Calculated properties

Task: estimate the HSE12s result for tetragonal Fe1 Pt3 (#139) (+1.5% biaxial (001) strain at constant perpendicular cell length) (remark: doubtful).
Answer: energy relative to the unstrained cell 10.35 meV/atom and mean in-plane stress, positive in tension 7.185 GPa

Task: estimate the PET-OMat-S (machine-learned potential) result for Ce2AsCl2I (P4mm) (+3% uniaxial strain along [001], other dimensions held).
Answer: energy relative to the unstrained cell 6.806 meV/atom and uniaxial stress, positive in tension 2.548 GPa

Task: estimate the SevenNet-l3i5 (machine-learned potential) result for Sc2Cr2CSi2 (C2/m) (+1% uniaxial strain along [001]) (remark: doubtful: it relaxed to a cell whose proportions differ from the given one's by over 8%).
Answer: energy relative to the unstrained cell 0.471 meV/atom and uniaxial stress, positive in tension 1.090 GPa

Q: What does MACE-MPA-0 (machine-learned potential) give for Pd5NiGe4 (Pm) (+1.5% uniaxial strain along [100])?
A: The energy relative to the unstrained cell is 0.312 meV/atom and the uniaxial stress, positive in tension is 0.447 GPa.

Task: estimate the PET-OMat-S (machine-learned potential) result for orthorhombic Cu1 Ru4 (#71) (+2.4% biaxial (001) strain at constant perpendicular cell length).
Answer: energy relative to the unstrained cell 27.68 meV/atom and mean in-plane stress, positive in tension 12.91 GPa

Q: What does r2SCAN+D3(BJ) give for monoclinic LiH₄PCO₃ (#14) (under uniaxial strain of +2.4% in the [010] direction)?
A: The energy relative to the unstrained cell is 0.516 meV/atom and the uniaxial stress, positive in tension is 0.898 GPa.

Q: What does rigid-ion Morse (force field) give for orthorhombic O3 Sr1 Zr1 (#62) (+1% (100) biaxial strain)?
A: The energy relative to the unstrained cell is 2.360 meV/atom and the mean in-plane stress, positive in tension is 2.671 GPa.

Q: What does PET-MAD-S 1.6 (machine-learned potential) give for hexagonal Bi1 K4 Na2 Sb1 (#187) (under uniaxial strain of -3.6% in the [11̄00] direction)?
A: The energy relative to the unstrained cell is 4.600 meV/atom and the uniaxial stress, positive in tension is -1.081 GPa.

Task: estimate the PBEsol result for NaScAs2O7 (C2) (-1% biaxial strain in the (001) plane).
Answer: energy relative to the unstrained cell 1.136 meV/atom and mean in-plane stress, positive in tension -1.230 GPa

Q: What does PET-OMAD-S+D3(BJ) (machine-learned potential) give for cubic B1 N1 (#216) (sheared by +1.2% between the [110] and [001] axes)?
A: The energy relative to the unstrained cell is 1.019 meV/atom and the shear stress is 4.841 GPa.

Q: What does Stillinger-Weber (force field) give for trigonal S1 Te2 Zn3 (#156) (under uniaxial strain of +1% in the [11̄00] direction)?
A: The energy relative to the unstrained cell is 0.785 meV/atom and the uniaxial stress, positive in tension is 0.978 GPa.

Q: What does PBEsol give for tetragonal Ge1 Hf2 (#140) (+1.6% biaxial (110) strain at constant perpendicular cell length)?
A: The energy relative to the unstrained cell is 9.829 meV/atom and the mean in-plane stress, positive in tension is 5.071 GPa.

Task: estimate the rigid-ion Morse (force field) result for Ba2TiSnO6 (P4/mmm) (+1.5% uniaxial strain along [001]).
Answer: energy relative to the unstrained cell 1.626 meV/atom and uniaxial stress, positive in tension 2.539 GPa

Q: What does PET-MAD-S 1.6 (machine-learned potential) give for tetragonal Pd6 Sb1 Y1 (#123) (under uniaxial strain of +1.2% in the [001] direction)?
A: The energy relative to the unstrained cell is 0.920 meV/atom and the uniaxial stress, positive in tension is 1.460 GPa.

Task: estimate the PET-MAD-S 1.6 (machine-learned potential) result for cubic Cu4 Mg1 Ta1 (#216) (+0.75% (001) biaxial strain).
Answer: energy relative to the unstrained cell 0.796 meV/atom and mean in-plane stress, positive in tension 1.255 GPa

Q: What does PBEsol give for rhombohedral As3 Ga6 In1 Sb4 (#160) (-2% (0001) biaxial strain)?
A: The energy relative to the unstrained cell is 8.729 meV/atom and the mean in-plane stress, positive in tension is -2.581 GPa.